Simulation summary

Mg$_3$H$_2$O$_2$ (#166) by r2SCAN+rVV10 -> mass per unit volume 2.61 g/cm^3, decomposition energy (negative if stable) 41 meV/atom, atomization energy per atom 4.07 eV per atom
KNa$_{11}$Al$_4$F$_{24}$ (potassium sodium aluminum fluoride) (#146) by HSEsol -> mass per unit volume 2.95 g/cm^3, decomposition energy (negative if stable) 17 meV/atom
TlCuPTeSe2 (P21/c) by r2SCAN meta-GGA -> mass per unit volume 5.82 g/cm^3, decomposition energy (negative if stable) 35 meV/atom, atomization energy per atom 3.02 eV per atom
LaMgZnNbN4 (P1) by r2SCAN meta-GGA -> mass per unit volume 5.51 g/cm^3, decomposition energy (negative if stable) 27 meV/atom, atomization energy per atom 5.18 eV per atom
ScCo$_4$In intermetallic (#216) by revTPSS -> mass per unit volume 8.33 g/cm^3, electronic DOS g(E$_F$) 1.39 per eV per atom
SmInS$_3$ (samarium indium sulfide) (#62) by HSE06+D3 -> mass per unit volume 5.86 g/cm^3, decomposition energy (negative if stable) 38 meV/atom [lab value: SmInS3 (orthorhombic, Pbam): density 5.04 g/cm³ (X-ray density)]
ScMgB$_4$ (scandium magnesium boride) (#47) by r2SCAN meta-GGA -> mass per unit volume 3.18 g/cm^3, decomposition energy (negative if stable) -4 meV/atom, atomization energy per atom 5.63 eV per atom, electronic DOS g(E$_F$) 0.19 per eV per atom
CsAg$_2$TaTe$_3$Se (#40) by DFT (PBEsol) -> mass per unit volume 6.12 g/cm^3, decomposition energy (negative if stable) 51 meV/atom
PtPHSe (#7) by r2SCAN meta-GGA -> mass per unit volume 6.95 g/cm^3, decomposition energy (negative if stable) 50 meV/atom, atomization energy per atom 3.90 eV per atom
HfSnO$_4$ (hafnium tin oxide) (#65) by DFT (PBEsol) -> mass per unit volume 8.09 g/cm^3, decomposition energy (negative if stable) 33 meV/atom
Cs$_4$Hg$_3$ZnIn$_2$Al$_2$Te$_{12}$ (#15) by r2SCAN meta-GGA -> mass per unit volume 5.26 g/cm^3, decomposition energy (negative if stable) 0 meV/atom, atomization energy per atom 2.62 eV per atom
hexagonal Rh3AlBi2 (No. 189) by rev-vdW-DF2 -> mass per unit volume 10.29 g/cm^3, decomposition energy (negative if stable) 327 meV/atom, electronic DOS g(E$_F$) 0.45 per eV per atom
ZnSi$_7$As$_2$ (#119) by r2SCAN+rVV10 -> mass per unit volume 3.33 g/cm^3, decomposition energy (negative if stable) 24 meV/atom, atomization energy per atom 4.24 eV per atom
Sm$_{11}$Rh$_4$Hg$_9$ intermetallic (#65) by r2SCAN meta-GGA -> mass per unit volume 10.94 g/cm^3, decomposition energy (negative if stable) -46 meV/atom, electronic DOS g(E$_F$) 0.65 per eV per atom
AgCuHgSiTe$_4$ (#82) by r2SCAN+rVV10 -> mass per unit volume 6.47 g/cm^3, decomposition energy (negative if stable) 6 meV/atom, atomization energy per atom 2.98 eV per atom
Rb$_2$CdZn$_2$GeTe$_6$ (#15) by r2SCAN meta-GGA -> mass per unit volume 4.78 g/cm^3, decomposition energy (negative if stable) 22 meV/atom, atomization energy per atom 2.58 eV per atom
W$_2$MnB$_2$ (tungsten manganese boride) (#127) by r2SCAN meta-GGA -> mass per unit volume 13.91 g/cm^3, decomposition energy (negative if stable) -56 meV/atom, atomization energy per atom 6.74 eV per atom, electronic DOS g(E$_F$) 0.32 per eV per atom
NiBeAs (F-43m) by r2SCAN meta-GGA -> mass per unit volume 6.28 g/cm^3, decomposition energy (negative if stable) 96 meV/atom, atomization energy per atom 4.04 eV per atom, electronic DOS g(E$_F$) 0.35 per eV per atom
YCu$_3$Ga$_2$ intermetallic (#191) by r2SCAN meta-GGA -> mass per unit volume 7.41 g/cm^3, decomposition energy (negative if stable) 62 meV/atom, atomization energy per atom 3.93 eV per atom, electronic DOS g(E$_F$) 0.42 per eV per atom
Rb$_2$SnTe$_4$ (rubidium tin telluride) (#14) by r2SCAN+rVV10 -> mass per unit volume 4.46 g/cm^3, decomposition energy (negative if stable) 65 meV/atom, atomization energy per atom 2.84 eV per atom
CsBaP (cesium barium phosphide) (#194) by r2SCAN+rVV10 -> mass per unit volume 4.93 g/cm^3, atomization energy per atom 3.06 eV per atom
BaNiP$_2$O$_7$ (#62) by r2SCAN+rVV10 -> mass per unit volume 4.20 g/cm^3, decomposition energy (negative if stable) 81 meV/atom, atomization energy per atom 5.59 eV per atom
LiTi$_2$O$_4$ (lithium titanium oxide) (#44) by r2SCAN meta-GGA -> mass per unit volume 3.98 g/cm^3, decomposition energy (negative if stable) 37 meV/atom, electronic DOS g(E$_F$) 0.20 per eV per atom
ZrTeSe$_2$ (#62) by r2SCAN+rVV10 -> mass per unit volume 6.08 g/cm^3, decomposition energy (negative if stable) 46 meV/atom, atomization energy per atom 4.60 eV per atom